Computed values

Crystal & Symmetry & Functional & max. static d$_{eff}$ (all polarizations parallel) [pm/V] & Static powder d$_{eff}$ [pm/V] \\
\hline
CaGeN$_2$ & #122 & r2SCAN, static, by perturbation theory & 9.00 & 6.589 \\
bismuth oxide iodate & #29 & r2SCAN, static, by perturbation theory & 15.48 & 9.06 \\
RbLaSiC$_4$N$_8$ & #82 & r2SCAN, static, by perturbation theory & 0.65 & 0.48 \\